With LAK on r²SCAN geometries, we obtain for heavily doped ZnTe (F-43m) with 1.56% substitution of Te by P ([P] = 2.8×10²⁰ cm⁻³) (regular array of uncharged dopant atoms, r2SCAN+rVV10-optimized cell of the undoped host, spin-orbit effects omitted) (remark: not checked against measurements) a dopant scattering potential for holes (rms matrix element times cell volume, between states 0.45 Å⁻¹ apart and 0.14 eV from the band edge) of 19 eV Å³. With HSE06 on r²SCAN geometries, we obtain for the P63mc phase of GaN incorporating 1.2×10²¹ Sn atoms per cm³ in place of 2.78% of its N atoms (periodically doped with neutral impurities, r2SCAN cell parameters from before doping, excluding SOC) (remark: not checked against measurements) a dopant scattering potential for holes (rms matrix element times cell volume, between states 0.61 Å⁻¹ apart and 0.17 eV from the band edge) of 62 eV Å³. Calculations on InAlP2 in the P-4m2 structure with 6.25% substitution of Al by Cd (6.8×10²⁰ cm⁻³) (ordered alloy phase, periodic dopants in the neutral charge state, undoped r2SCAN lattice vectors, spin-orbit effects omitted) with LAK on r²SCAN geometries (remark: not checked against measurements) yield a dopant scattering potential for holes (rms matrix element times cell volume, between states 0.55 Å⁻¹ apart and 0.19 eV from the band edge) of 70 eV Å³. Calculations on InAlP2 in the P-4m2 structure with 3.12% substitution of In by Cd (3.4×10²⁰ cm⁻³) (ordered alloy phase, periodic dopants in the neutral charge state, undoped r2SCAN lattice vectors, spin-orbit effects omitted) with DFT (r2SCAN) (remark: not checked against measurements) yield a dopant scattering potential for holes (rms matrix element times cell volume, between states 0.48 Å⁻¹ apart and 0.17 eV from the band edge) of 200 eV Å³. With DFT (r2SCAN), we obtain for InAlP2 in the P-4m2 structure with 6.25% substitution of Al by Be (6.8×10²⁰ cm⁻³) (ordered alloy phase, periodic dopants in the neutral charge state, undoped r2SCAN lattice vectors, spin-orbit effects omitted) (remark: not checked against measurements) a dopant scattering potential for holes (rms matrix element times cell volume, between states 0.55 Å⁻¹ apart and 0.19 eV from the band edge) of 24 eV Å³. Calculations on 2H-MoS2 (P63/mmc) with a substitutional P_S density of 5.8×10²⁰ cm⁻³ (1.56% of the S sublattice) (bulk layered structure, periodically repeated neutral impurities, r2SCAN+rVV10 lattice of the pure host, spin-orbit coupling not included) with TASK on r²SCAN+rVV10 geometries (remark: not checked against measurements) yield a dopant scattering potential for holes (rms matrix element times cell volume, between states 0.57 Å⁻¹ apart and 0.48 eV from the band edge) of 120 eV Å³. Calculations on heavily doped GaP (F-43m) with 3.12% substitution of P by Si ([Si] = 7.7×10²⁰ cm⁻³) (periodically doped with neutral impurities, r2SCAN cell parameters from before doping, excluding SOC) with LAK on r²SCAN geometries (remark: not checked against measurements) yield a dopant scattering potential for holes (rms matrix element times cell volume, between states 0.58 Å⁻¹ apart and 0.27 eV from the band edge) of 100 eV Å³. With LAK on r²SCAN+rVV10 geometries, we obtain for 2H-MoS2 (P63/mmc) with a substitutional As_S density of 5.8×10²⁰ cm⁻³ (1.56% of the S sublattice) (bulk layered structure, periodically repeated neutral impurities, r2SCAN+rVV10 lattice of the pure host, spin-orbit coupling not included) (remark: not checked against measurements) a dopant scattering potential for holes (rms matrix element times cell volume, between states 0.57 Å⁻¹ apart and 0.48 eV from the band edge) of 59 eV Å³.